Relaxed structures from a DFT study of C on Si's site near the interface of SiO2 on 4H-SiC(1-100)

They can include metastable forms and reference structures, such as a clean host or a free molecule. Learned potentials proposed many of the starting structures, and made any amorphous part.

A periodic cell (C81H4O69Si111, charge +2), relaxed in HSE06:
265
Lattice="12.3112 0 0 0 10.0772 0 -0.1149 0.7693 25.09" pbc="T T T"
Si 7.628 5.143 0.17
Si 4.536 5.273 0.168
C 7.811 7.052 0.168
C 1.502 7.184 0.246
C 4.639 7.19 0.152
H 3.057 10.032 0.185
Si 10.754 5.12 0.343
Si 1.493 5.294 0.321
C 10.744 7.018 0.333
Si 3.041 2.787 1.122
C 9.161 4.538 1.135
C 6.088 4.576 1.057
Si 3.075 7.766 1.143
Si 6.17 7.782 1.091
Si -0.002 2.649 1.169
Si 6.11 2.689 1.151
Si 9.197 2.69 1.242
C 0 4.54 1.183
C 3.05 4.681 1.192
Si 9.227 7.789 1.239
Si 12.301 7.777 1.2
C 3.064 9.631 1.208
C 12.249 9.644 1.205
C 6.192 9.655 1.175
C 9.211 9.659 1.195
Si 4.607 0.207 2.038
C 1.546 2.091 2.039
C 4.565 2.103 2.013
Si 1.518 0.199 2.054
Si 7.678 0.196 2.112
Si 10.744 0.195 2.115
C 7.648 2.086 2.084
C 10.759 2.084 2.085
Si 6.126 5.215 2.88
Si 9.194 5.208 2.92
C 3.076 7.139 2.925
C 6.171 7.115 2.866
C 12.296 7.102 2.946
Si 12.296 5.201 2.955
Si 3.063 5.251 2.954
C 9.224 7.107 2.952
Si 1.532 2.708 3.823
Si 4.588 2.71 3.806
Si 7.668 2.706 3.842
Si 10.758 2.705 3.846
C 1.528 4.598 3.846
C 4.604 4.601 3.812
C 7.66 4.596 3.808
C 10.742 4.593 3.822
Si 7.677 7.74 3.834
Si 1.535 7.75 3.833
Si 4.619 7.755 3.8
C 1.52 9.636 3.829
C 4.617 9.641 3.815
Si 10.768 7.738 3.856
C 7.688 9.624 3.861
C 10.754 9.622 3.865
Si -0.011 0.187 4.733
Si 3.067 0.186 4.711
Si 6.141 0.189 4.724
Si 9.222 0.184 4.749
C -0.011 2.082 4.714
C 3.063 2.081 4.707
C 6.129 2.081 4.701
C 9.217 2.08 4.726
Si 1.526 5.225 5.621
Si 4.608 5.226 5.59
Si 7.677 5.224 5.594
Si 10.754 5.224 5.603
C 1.538 7.12 5.609
C 4.621 7.122 5.581
C 7.687 7.116 5.599
C 10.764 7.114 5.618
Si -0.015 2.705 6.488
Si 3.062 2.704 6.479
Si 6.142 2.703 6.469
Si 9.228 2.704 6.499
C -0.024 4.593 6.499
C 3.073 4.596 6.501
C 6.139 4.591 6.473
C 9.222 4.593 6.486
Si -0.004 7.741 6.502
Si 3.084 7.741 6.494
Si 6.153 7.745 6.486
Si 9.225 7.742 6.501
C -0.009 9.628 6.503
C 3.07 9.629 6.489
C 6.151 9.631 6.493
C 9.231 9.629 6.513
C 4.608 2.077 7.339
C 1.517 2.077 7.36
C 7.682 2.077 7.362
C 10.769 2.083 7.396
Si 1.528 10.261 7.381
Si 4.609 10.259 7.368
Si 7.691 10.261 7.38
Si 10.771 10.264 7.399
Si 6.141 5.223 8.241
Si -0.025 5.223 8.28
Si 3.076 5.221 8.289
Si 9.231 5.224 8.265
C -0.002 7.114 8.275
C 3.097 7.115 8.285
C 6.169 7.115 8.258
C 9.23 7.117 8.276
Si 1.51 2.694 9.127
Si 4.611 2.704 9.091
Si 7.682 2.704 9.127
C 7.679 4.591 9.101
C 4.621 9.613 9.139
Si 10.781 2.705 9.181
C 1.511 4.584 9.152
C 4.631 4.595 9.181
C 10.746 4.593 9.208
Si 1.542 7.739 9.157
Si 4.656 7.731 9.167
Si 7.697 7.743 9.166
Si 10.768 7.739 9.164
C 1.526 9.625 9.158
C 7.702 9.63 9.157
C 10.779 9.633 9.177
C 3.073 2.042 9.918
C 6.132 2.066 9.972
C 9.218 2.08 10.027
Si 3.078 10.223 10.019
Si 6.152 10.265 9.997
C 0.009 2.092 10.103
Si 0.002 10.264 10.082
Si 9.241 10.259 10.051
Si 7.654 5.23 10.84
Si 1.506 5.233 10.918
C 1.558 7.121 10.931
C 10.771 7.132 10.933
Si 4.668 5.215 10.995
Si 10.759 5.249 11.005
C 4.72 7.117 10.983
C 7.706 7.126 10.967
Si 3.05 2.697 11.614
Si 6.082 2.659 11.724
C 3.053 4.584 11.749
Si 9.245 2.664 11.79
C 9.122 4.58 11.812
Si -0.003 7.749 11.799
Si 3.133 7.69 11.796
C 3.095 9.563 11.805
C 6.164 9.692 11.785
Si 0.015 2.75 11.912
C 6.232 4.533 11.854
C -0.025 4.643 11.925
Si 6.243 7.846 11.856
Si 9.264 7.76 11.89
C 0.001 9.616 11.871
C 9.246 9.681 11.852
C 4.529 2.091 12.603
C 1.629 2.039 12.651
C 7.631 2.104 12.668
C 10.76 2.091 12.696
Si 1.579 10.21 12.697
Si 4.593 10.288 12.662
Si 7.69 10.288 12.659
Si 10.793 10.288 12.774
O 8.729 4.948 13.137
O 3.308 6.913 13.246
O -0.027 7.101 13.296
O 9.234 7.423 13.428
Si 7.156 4.463 13.506
Si 2.984 5.326 13.46
Si 0.079 5.51 13.619
H 10.697 2.465 13.726
O 6.516 7.7 13.663
O 2.12 2.511 13.933
O 7.41 2.854 13.871
Si 3.752 2.769 14.137
H 4.655 9.824 14.065
O 1.559 5.235 14.189
O 7.588 9.613 14.225
O 1.717 9.694 14.222
O 3.981 4.388 14.337
O 10.834 9.91 14.351
C 7.197 8.411 14.502
O 6.506 5.121 14.773
O 11.379 5.089 14.797
O 4.191 2.062 15.491
O 7.373 8.005 15.707
Si 1.708 8.993 15.678
O 2.719 7.718 15.769
Si 11.116 9.435 15.869
O 0.167 8.558 15.966
Si 6.044 5.142 16.323
O 10.966 3.11 16.439
Si 11.318 4.691 16.364
O 9.802 8.688 16.423
O 5.034 6.403 16.456
O 11.365 0.605 16.847
Si 3.928 7.503 16.843
O 2.246 10.089 16.753
Si 4.171 2.815 16.93
O 5.447 3.783 16.953
O 2.917 3.81 17.111
O 0.433 4.91 17.128
O 7.447 5.208 17.058
O 10.138 5.496 17.106
Si 8.376 8.448 17.097
O 4.579 9 17.079
Si 11.621 2.041 17.463
O 0.87 2.396 17.688
Si 3.557 10.132 17.716
Si 1.487 3.889 17.838
O 4.17 1.541 17.929
Si 8.739 5.555 17.906
O 7.71 9.72 17.871
O 8.474 7.182 18.113
O 3.223 7.085 18.24
O 10.973 2.2 18.925
O 8.775 4.442 19.104
O 3.162 9.586 19.187
O 1.747 4.298 19.377
Si 7.96 10.241 19.436
Si 3.293 8.013 19.567
O 9.513 9.766 19.586
O 7.851 1.82 19.721
O 4.764 7.767 20.177
Si 8.492 3.298 20.258
O 11.649 8.186 20.371
O 6.949 9.343 20.388
Si 11.21 2.212 20.524
O 2.037 7.638 20.479
Si 10.609 9.4 20.716
Si 1.16 4.344 20.878
O 11.432 0.684 21.026
O 0.132 3.107 21.044
Si 6.079 8.101 21.038
O 9.832 2.864 21.059
O 0.364 5.756 21.064
Si 0.571 7.363 21.078
O 6.931 6.729 21.23
O 7.709 4.207 21.394
O 2.398 4.15 21.946
O 9.632 8.99 21.94
Si 7.758 5.657 22.132
O 9.214 6.419 22.345
O 5.517 8.399 22.521
O 0.593 7.91 22.595
Si 9.35 7.882 23.03
O 2.946 8.959 23.131
Si 2.734 4.509 23.485
Si 1.414 8.797 23.644
Si 4.488 8.947 23.61
O 7.295 5.478 23.695
O 0.778 10.307 23.702
O 4.086 5.42 23.755
O 4.964 10.51 23.77
O 7.658 0.893 23.881
O 10.505 0.869 23.912
O 1.459 5.428 23.918
O 8.009 8.245 23.94
H 10.694 5.482 24.02
O 10.588 8.134 24.07
Si 11.996 1.046 24.573
Si 6.184 1.123 24.567
Si 9.082 1.212 24.61
O 2.861 3.271 24.571
O -0.085 2.659 24.782
O 5.98 2.728 24.765
O 9.089 2.828 24.831

A periodic cell (C81H4O69Si111, charge -1, net moment 1 μB), relaxed in HSE06:
265
Lattice="12.3112 0 0 0 10.0772 0 -0.1149 0.7693 25.09" pbc="T T T"
Si 7.624 5.161 0.196
Si 4.527 5.272 0.185
C 7.766 7.065 0.212
C 4.617 7.191 0.154
H 3.042 10.032 0.195
Si 1.48 5.294 0.345
C 1.497 7.184 0.254
Si 10.75 5.141 0.369
C 10.744 7.036 0.369
Si 3.028 2.785 1.145
C 9.153 4.539 1.14
C 6.074 4.573 1.059
Si 3.066 7.762 1.145
Si 6.172 7.766 1.073
Si 12.295 2.648 1.184
Si 6.098 2.69 1.163
C 12.3 4.534 1.193
C 3.039 4.677 1.199
Si 9.218 7.752 1.216
Si 12.284 7.759 1.198
C 3.049 9.63 1.216
C 9.196 9.649 1.204
C 12.238 9.637 1.216
C 6.172 9.651 1.184
Si 9.188 2.696 1.252
Si 4.596 0.202 2.046
C 4.552 2.101 2.022
Si 1.505 0.193 2.065
Si 7.669 0.188 2.114
Si 10.726 0.185 2.121
C 1.531 2.087 2.052
C 7.635 2.085 2.091
C 10.745 2.079 2.093
Si 6.119 5.218 2.884
Si 9.18 5.212 2.928
C 3.063 7.139 2.931
C 6.155 7.116 2.866
Si 12.289 5.202 2.966
Si 3.049 5.253 2.965
C 9.216 7.107 2.963
C 12.291 7.101 2.955
Si 1.515 2.712 3.842
Si 4.573 2.711 3.815
C 4.592 4.602 3.817
C 7.646 4.596 3.811
C 10.73 4.593 3.83
Si 1.52 7.746 3.84
Si 7.67 7.734 3.826
Si 4.612 7.753 3.799
C 1.505 9.634 3.838
C 4.6 9.64 3.821
Si 7.653 2.71 3.855
Si 10.742 2.705 3.854
C 1.517 4.6 3.853
Si 10.756 7.732 3.853
C 7.673 9.622 3.864
C 10.741 9.62 3.871
Si 3.053 0.187 4.714
Si 6.128 0.188 4.724
Si 9.207 0.184 4.749
Si 12.285 0.185 4.738
C 3.047 2.08 4.713
C 6.11 2.079 4.704
C 9.202 2.079 4.731
C 12.28 2.082 4.724
Si 1.511 5.218 5.63
Si 4.593 5.23 5.6
Si 7.663 5.217 5.596
Si 10.742 5.229 5.614
C 1.52 7.118 5.625
C 4.606 7.124 5.584
C 7.676 7.114 5.603
C 10.754 7.117 5.623
Si -0.029 2.713 6.493
Si 3.039 2.711 6.481
Si 6.129 2.709 6.469
Si 9.204 2.71 6.5
C 3.06 4.599 6.506
C 6.124 4.594 6.475
C 9.21 4.597 6.49
C 12.272 4.599 6.511
Si -0.026 7.744 6.518
Si 3.071 7.743 6.499
Si 6.14 7.747 6.486
Si 9.215 7.745 6.503
C -0.025 9.632 6.51
C 3.053 9.632 6.492
C 6.137 9.633 6.493
C 9.218 9.633 6.516
C 4.589 2.081 7.338
C 1.497 2.081 7.369
C 7.663 2.08 7.365
C 10.749 2.092 7.405
Si 1.513 10.266 7.383
Si 4.595 10.262 7.365
Si 7.675 10.266 7.38
Si 10.756 10.269 7.404
Si 6.123 5.23 8.238
Si 3.067 5.227 8.287
Si 9.222 5.232 8.263
Si 12.261 5.231 8.289
C -0.033 7.122 8.31
C 3.076 7.121 8.291
C 6.156 7.12 8.26
C 9.218 7.124 8.282
Si 1.491 2.702 9.13
Si 4.596 2.712 9.09
Si 7.666 2.713 9.126
C 7.664 4.601 9.095
C 4.607 9.619 9.133
Si 10.754 2.72 9.192
C 1.495 4.593 9.156
C 4.614 4.599 9.178
C 10.732 4.609 9.223
Si 1.524 7.747 9.164
Si 4.64 7.736 9.165
Si 7.685 7.753 9.163
Si 10.729 7.754 9.203
C 1.512 9.632 9.163
C 7.691 9.635 9.154
C 10.765 9.642 9.184
C 3.054 2.049 9.916
C 6.114 2.071 9.965
C 9.196 2.087 10.027
Si 3.071 10.23 10.012
Si 6.14 10.27 9.995
Si 9.224 10.281 10.045
C -0.011 2.103 10.109
Si -0.011 10.277 10.081
Si 7.656 5.237 10.835
Si 1.487 5.24 10.918
C 1.528 7.13 10.944
Si 4.66 5.217 10.984
Si 10.715 5.256 11.024
C 4.7 7.118 10.974
C 7.691 7.138 10.955
C 10.698 7.154 11.033
Si 3.044 2.706 11.606
Si 6.073 2.668 11.714
C 3.038 4.592 11.746
Si 9.211 2.686 11.797
C 6.221 4.541 11.835
C 9.117 4.567 11.791
Si 3.124 7.697 11.784
Si -0.025 7.766 11.814
C 3.089 9.57 11.797
C 6.152 9.694 11.766
C 9.235 9.707 11.835
Si -0.008 2.759 11.916
C -0.042 4.655 11.929
Si 6.227 7.833 11.882
Si 9.148 7.841 11.915
C -0.004 9.629 11.877
C 1.617 2.054 12.647
C 4.516 2.097 12.598
C 7.611 2.11 12.664
C 10.743 2.095 12.707
Si 1.581 10.227 12.68
Si 4.601 10.286 12.652
Si 7.665 10.313 12.672
Si 10.781 10.305 12.769
O 8.689 4.997 13.132
O 3.286 6.922 13.239
O 12.235 7.112 13.32
Si 2.976 5.334 13.446
Si 7.149 4.471 13.482
O 6.561 7.637 13.546
Si 0.078 5.514 13.609
O 8.844 7.68 13.586
H 10.679 2.473 13.735
O 2.111 2.517 13.937
O 7.341 2.868 13.876
Si 3.747 2.776 14.125
H 4.653 9.832 14.057
O 1.553 5.257 14.193
C 7.695 8.19 14.207
O 7.657 9.581 14.155
O 1.749 9.725 14.216
O 3.957 4.397 14.344
O 10.872 9.855 14.34
O 6.463 5.132 14.738
O 11.389 5.105 14.811
O 4.185 2.085 15.494
O 7.658 7.863 15.566
O 2.837 7.759 15.736
Si 1.794 9.01 15.656
Si 11.206 9.415 15.858
O 0.266 8.544 15.96
Si 6.105 5.146 16.298
O 11.039 3.105 16.437
Si 11.371 4.689 16.37
O 5.134 6.427 16.525
O 9.955 8.657 16.501
O 2.317 10.102 16.746
O 11.49 0.612 16.797
Si 4.017 7.534 16.839
Si 4.211 2.836 16.925
O 5.484 3.801 16.953
O 7.546 5.12 16.968
Si 8.439 8.372 16.967
O 2.968 3.838 17.148
O 0.489 4.916 17.128
O 4.654 9.027 17.119
O 10.21 5.471 17.154
Si 11.691 2.032 17.455
O 0.93 2.409 17.718
Si 3.614 10.15 17.726
O 7.779 9.65 17.799
O 4.216 1.565 17.936
Si 1.535 3.905 17.86
Si 8.772 5.528 17.883
O 8.49 7.14 18.063
O 3.235 7.119 18.202
O 11.013 2.158 18.905
O 8.772 4.415 19.088
O 3.192 9.603 19.193
O 1.774 4.313 19.401
Si 7.98 10.186 19.364
Si 3.302 8.019 19.548
O 9.533 9.749 19.579
O 7.861 1.784 19.676
Si 8.486 3.272 20.24
O 4.765 7.74 20.158
O 6.952 9.304 20.325
O 2.029 7.633 20.433
O 11.649 8.174 20.376
Si 11.219 2.185 20.51
Si 10.6 9.38 20.733
Si 1.163 4.341 20.896
O 11.439 0.665 21.025
O 9.835 2.835 21.025
O 0.132 3.1 21.023
Si 6.079 8.084 21.027
O 0.369 5.753 21.068
Si 0.579 7.363 21.079
O 6.911 6.703 21.236
O 7.727 4.199 21.387
O 9.619 8.979 21.943
O 2.386 4.138 21.971
Si 7.767 5.654 22.151
O 9.21 6.43 22.34
O 5.486 8.418 22.487
O 0.63 7.911 22.582
Si 9.345 7.889 23.075
O 2.938 8.979 23.133
Si 2.72 4.51 23.516
Si 4.48 8.944 23.619
O 7.301 5.472 23.708
Si 1.41 8.797 23.666
O 0.759 10.303 23.705
O 4.073 5.419 23.761
O 4.966 10.506 23.768
O 7.648 0.899 23.891
O 10.492 0.869 23.919
O 1.444 5.428 23.931
O 7.98 8.234 23.922
H 10.687 5.503 24.045
O 10.623 8.11 24.05
Si 11.98 1.036 24.595
Si 6.175 1.118 24.588
Si 9.07 1.205 24.635
O 2.847 3.265 24.586
O -0.094 2.652 24.793
O 5.964 2.725 24.773
O 9.08 2.824 24.841
